First-principles data

Within PBEsol, tetragonal gold zinc tin telluride Au$_2$ZnSnTe$_4$ in I$\bar{4}$2m is found to have a minimum optical phonon frequency ω$_{min}$ at the Γ point (imaginary modes negative) of 25.39 cm⁻¹. Within PBEsol, tetragonal Zr$_8$Fe$_3$Ni intermetallic in P422 is found to have a minimum optical phonon frequency ω$_{min}$ at the Γ point (imaginary modes negative) of 57.69 cm⁻¹. chalcopyrite magnesium germanium phosphide (+2% (100) biaxial strain) was studied in r²SCAN, where its minimum optical phonon frequency ω$_{min}$ at the Γ point (imaginary modes negative) equals 115.2 cm⁻¹. tetragonal Co$_2$PtNi intermetallic in I4/mmm (-3% biaxial strain parallel to (100), zero out-of-plane strain) was studied in EAM (force field), where its minimum optical phonon frequency ω$_{min}$ at the Γ point (imaginary modes negative) equals 163.2 cm⁻¹. tetragonal NbPtAl$_2$ intermetallic in P4/mmm (uniaxial strain ε = -0.75% along [001]) was studied in PBEsol, where its minimum optical phonon frequency ω$_{min}$ at the Γ point (imaginary modes negative) equals 90.43 cm⁻¹. Within r²SCAN, orthorhombic ordered Sr$_{0.5}$Ca$_{0.5}$Rh$_2$Sn$_2$ in Cmmm (uniaxial strain ε = +1.5% along [001]) is found to have a minimum optical phonon frequency ω$_{min}$ at the Γ point (imaginary modes negative) of 55.35 cm⁻¹. orthorhombic manganese osmium silicide Mn$_2$OsSi in Pmmm (-1.2% (100) biaxial strain) was studied in PBEsol (remark: doubtful), where its minimum optical phonon frequency ω$_{min}$ at the Γ point (imaginary modes negative) equals 123.7 cm⁻¹. rhombohedral magnesium bismuth hafnium oxide MgBi$_2$HfO$_6$ in R3 was studied in SevenNet-0 (machine-learned potential), where its minimum optical phonon frequency ω$_{min}$ at the Γ point (imaginary modes negative) equals 71.94 cm⁻¹.